## LiVMoO6 (#8)
DFT (r2SCAN) results
V 3d orbital occupancy per atom: 2.9
centre of gravity of the occupied V 3d states with respect to the top of the valence band: -2.81 eV
Mo 4d orbital occupancy per atom: 3.3
centre of gravity of the occupied Mo 4d states with respect to the top of the valence band: -4.17 eV
O 2p orbital occupancy per atom: 4.7
centre of gravity of the occupied O 2p states with respect to the top of the valence band: -2.21 eV

## Ba6ZnCo5Si6O24 (#1)
r²SCAN+U results
Ba 5p orbital occupancy per atom: 5.9
centre of gravity of the occupied Ba 5p states with respect to the top of the valence band: -11.21 eV
Zn 3d orbital occupancy per atom: 9.9
centre of gravity of the occupied Zn 3d states with respect to the top of the valence band: -4.76 eV
Co 3d orbital occupancy per atom: 7.2
centre of gravity of the occupied Co 3d states with respect to the top of the valence band: -2.44 eV

## ordered CaCu2In0.5Ga1.5 (#115)
DFT (r2SCAN) results
Cu 3d orbital occupancy per atom: 9.7
centre of gravity of the occupied Cu 3d states with respect to the Fermi energy: -3.27 eV
In 5s orbital occupancy per atom: 1.2
centre of gravity of the occupied In 5s states with respect to the Fermi energy: -5.74 eV
In 5p orbital occupancy per atom: 2.5
centre of gravity of the occupied In 5p states with respect to the Fermi energy: -2.97 eV

## CaLa3Ga4 (P4/mmm)
DFT (r2SCAN) results
La 5d orbital occupancy per atom: 2.2
centre of gravity of the occupied La 5d states with respect to the Fermi energy: -1.97 eV
La 4f orbital occupancy per atom: 0.2
centre of gravity of the occupied La 4f states with respect to the Fermi energy: -0.96 eV
Ga 4s orbital occupancy per atom: 1.3
centre of gravity of the occupied Ga 4s states with respect to the Fermi energy: -5.86 eV